r²SCAN on r²SCAN+rVV10 geometries predicts that a free-standing Hf0.5Zr0.5O2 slab (parent phase: monoclinic P21/c, orientation: (010), cation layers: 6) (alternating Hf and Zr planes, in-plane lattice parameters relaxed, as-cut areas used, clean surfaces) (remark: not checked against measurements) has a surface energy σ (mean of both faces) of 1.43 J m-2, an E_rel (reference: bulk monoclinic P21/c) of 394.9 meV per cation and a magnitude of the vacuum-level step across the film of 0.03 eV.
HSE06 on r²SCAN+rVV10 geometries gives a free-standing (110) film of 6 cation layers cut from tetragonal (P42/nmc) ZrO2 (indexed on a 3.6 × 3.6 × 5.2 Å cell, at -1.5% biaxial strain, bare) (remark: not checked against measurements; it may have no barrier to the lower form; only metastable) a surface energy σ (mean of both faces, relative to the equally strained crystal) of 1.68 J m-2, a total energy minus that of the strain-free bulk P21/c structure of 560.3 meV per cation and a magnitude of the vacuum-level step across the film of 0.01 eV.
one-shot HSE06 on r²SCAN+rVV10 orbitals and geometries gives a substrate-free HfO2 film with a thickness of 6 cation layers, cut parallel to the (100) plane of the polar Pca21 crystal (polar axis: c, surface substitution: one O by 2 Cl, substitutions per face: 1, cell area: 25 Å²) (remark: not checked against measurements) a surface energy σ (mean of both faces, relative to the crystal and free HCl and H2O at 0 K) of 1.11 J m-2, a relative energy ΔE with the bulk m-phase (P21/c) and isolated HCl and H2O at 0 K as reference states of 364.9 meV per cation, a relative energy of the parent bulk polymorph, referenced to bulk monoclinic P21/c of 71.9 meV per cation, a surface reaction energy for HCl on the bare film, per O swapped for 2 Cl with H2O eliminated (negative if downhill) of -0.656 eV and a ΔIP vs. bare film (bulk VBM reference, mean of both surfaces) of 0.59 eV.